Calculated properties

* beta-HgS [F-43m, cubic], keeping the CdS lattice: BLYP longitudinal sound speed in the polycrystalline material 3.174 km s⁻¹, vt (polycrystal) 1.393 km s⁻¹, θD from the mean sound velocity 154.8 K; vs measured: unstrained HgS (cinnabar, P3121): longitudinal speed of sound = 2.4 km/s, transverse speed of sound = 1.27 km/s; unstrained HgS (phase not stated): Debye temperature = 152 K (calorimetric, extrapolated to 0 K)